## Sr2BeP2 [Cmc21]
r²SCAN results
elastic stiffness constant C11: 122 GPa
elastic stiffness constant C12: 27.5 GPa
elastic stiffness constant C13: 19.6 GPa
elastic stiffness constant C22: 79.3 GPa
elastic stiffness constant C23: 42.6 GPa
elastic stiffness constant C33: 62.4 GPa

## SrMg2NiF8 [Cmmm]
r2SCAN+U results
elastic stiffness constant C11: 195 GPa
elastic stiffness constant C12: 18.3 GPa
elastic stiffness constant C13: 90.0 GPa
elastic stiffness constant C22: 191 GPa
elastic stiffness constant C23: 36.4 GPa
elastic stiffness constant C33: 166 GPa

## Sr2Sc2Bi2As [I4/mmm]
r2SCAN+rVV10 results
elastic stiffness constant C11: 120 GPa
elastic stiffness constant C12: 19.1 GPa
elastic stiffness constant C13: 12.4 GPa
elastic stiffness constant C33: 98.7 GPa
elastic stiffness constant C44: 16.2 GPa
elastic stiffness constant C66: 24.2 GPa

## LaYAgAl [P4mm]
r²SCAN results
elastic stiffness constant C11: 80.5 GPa
elastic stiffness constant C12: 38.9 GPa
elastic stiffness constant C13: 51.1 GPa
elastic stiffness constant C33: 92.1 GPa
elastic stiffness constant C44: 31.6 GPa
elastic stiffness constant C66: 46.9 GPa

## CaAl2O4 [P21]
r²SCAN results
elastic stiffness constant C11: 181 GPa
elastic stiffness constant C12: 72.8 GPa
elastic stiffness constant C13: 60.9 GPa
elastic stiffness constant C22: 152 GPa
elastic stiffness constant C23: 34.4 GPa
elastic stiffness constant C33: 128 GPa

## Cr3PtN [P-4m2]
r²SCAN results
elastic stiffness constant C11: 299 GPa
elastic stiffness constant C12: 121 GPa
elastic stiffness constant C13: 85.5 GPa
elastic stiffness constant C33: 309 GPa
elastic stiffness constant C44: 87.7 GPa
elastic stiffness constant C66: 92.5 GPa

## InAl4Te7 [Pmn21]
r2SCAN+rVV10 results
elastic stiffness constant C44: 5.9 GPa
elastic stiffness constant C55: 13.4 GPa
elastic stiffness constant C66: 11.5 GPa

## Ti2MoGa3 [Cmmm]
r²SCAN results
elastic stiffness constant C11: 249 GPa
elastic stiffness constant C12: 56.6 GPa
elastic stiffness constant C13: 146 GPa
elastic stiffness constant C22: 280 GPa
elastic stiffness constant C23: 83.2 GPa
elastic stiffness constant C33: 212 GPa